Within LDA, B substituting for Zn (site 2 of 3) in MgCd2Zn3O6 (space group P3m1) (1 in 9) (remark: doubtful: it includes the strain energy of another functional's geometry) is found to have a substitution energy of -1.22 eV.
A (001) film of sodium copper indium phosphide (Na2CuInP2) (about 7 Å thick, with K for the outermost Na) was studied in PBE, where its calculated VBM–CBM gap equals 0.00 eV.
The (100) face of scandium tantalum oxide (ScTaO4) (space group I-4m2) (3.9 Å film) was studied in r2SCAN, where its surface formation energy equals 0.80 J/m^2.
Within PBEsol0, a neutral Rb vacancy in CsRbI2 (space group R-3m) (28-atom cell) (remark: doubtful) is found to have a net magnetic moment of the simulation cell (spin only) of 1 μB.